DFT results

Compound; Symmetry; Case; Functional; Remark; Result
Mn3Ir; P63/mmc; -; RPBE; -; density of states within about 0.2 eV of the Fermi energy 1.129 states/eV per atom
rock-salt HfC; Fm-3m; Si substituting for C, 1 in 27; DFT-r2SCAN; -; "a-axis lattice constant 4.667 Å; average nearest-neighbor distance at the 6-coordinate dopant site 2.474 Å; change in cell volume per atom 1.733 %"
TiTa2Si6; C222; -; DFT-PBE; -; Debye temperature from elastic constants 581.1 K
Zr2GeSiO8; I-4; Hf substituting for Zr (site 2 of 2), 1 in 4; DFT (LDA); -; "a-axis lattice constant 4.766 Å; lattice constant c 10.38 Å; average nearest-neighbor distance at the 8-coordinate dopant site 2.173 Å; change in cell volume per atom -0.351 %"
CsNiCl3-type CsCdBr3; -; (10-10) surface plane, 6.6 Å film; DFT-PBEsol; -; ionization potential 5.71 eV
ordered Mg0.8Zn0.2O; Immm; -; SevenNet-l3i5 (machine-learned potential); -; "Hill-averaged shear modulus G_H 90.37 GPa; Young's modulus E in the Hill approximation 225.2 GPa; Voigt-Reuss-Hill Poisson ratio ν_VRH 0.246; v_L (polycrystal) 8.062 km s⁻¹; transverse sound velocity v_t of the polycrystalline aggregate 4.678 km s⁻¹; Debye temperature from elastic constants 723.3 K"
CsRbPtCl6; F-43m; -; DFT-HSE06; doubtful: it includes the strain energy of another functional's geometry; mixing enthalpy with respect to Fm-3m Cs2PtCl6 and Fm-3m Rb2PtCl6 2.356 meV per atom
Tl9SbAs2S9; P3m1; -; DFT-PBE; -; heat of formation -0.32 eV atom⁻¹
rock-salt TiN; -; -; DFT-PBE; -; density of states within about 0.4 eV of the Fermi energy 0.406 states/eV per atom
Co3Ga; P63/mmc; Al substituting for Ga, 1 in 6; DFT-r2SCAN; -; "density of states within about 0.4 eV of the Fermi energy 1.044 states/eV per atom; spin polarization near the Fermi level -70.16 %; total spin moment m_s of the cell 27.85 Bohr magnetons; highest spin magnetic moment among all atomic sites 1.693 Bohr magnetons"
HfTi2Si3C6; P31m; -; DFT-PBE; doubtful; "average electronic part of the relative permittivity 12.99; static refractive index n(0) averaged over directions 3.604"
Ge2BiSb3Te8; Pm; neutral antimony-on-germanium antisite defect (site 1 of 2), 28-atom cell; rev-vdW-DF2; -; "average outward movement of the atoms coordinating the defect site 0.096 Å; maximum host-atom displacement 0.135 Å"
RbLuOS; R3m; (11-20) surface plane, 3.7 Å film; HSE06@PBE; -; conduction band minimum below the vacuum level 1.79 eV
ordered Zr0.5Ti0.5N; C2/m; -; DFT-PBEsol; -; "a-axis lattice constant 16.16 Å; length of lattice vector b 3.109 Å; lattice constant c 5.390 Å"
ordered Ge0.5Si0.5O2; Cmmm; (010) surface plane, 6.1 Å film; HSE06@PBE; -; theoretical bandgap 4.37 eV
ordered Na0.5Li0.5Ta0.5Nb0.5O3; R3; -; r2SCAN+rVV10; doubtful: it includes the strain energy of another functional's geometry; heat of formation -2.80 eV atom⁻¹